Simulation summary

compound	space group	system	functional	remark	result
NbWS4	Cm	atomically thin sheet, 1-layer	LDA	doubtful: it includes the strain energy of another functional's geometry	enthalpy of formation -1.04 eV per atom
FeNiB2	Amm2	(010) surface, 4.4 Å film	PBE	-	E_vac − EF 4.70 eV